Crystal	System	Functional	Remark	Transition-state energy relative to the unreconstructed defect for migration perpendicular to [11-1] [eV]
Nb adatom on Al/Nb-terminated D022 Al3Nb(112)	ideal cut	r2SCAN	this method missed its lab check on pure metals' adatoms; its lowest form is Nb on Al's site plus Al adatom; a lower path may exist; uses lower magnetic states in which it wasn't relaxed	0.62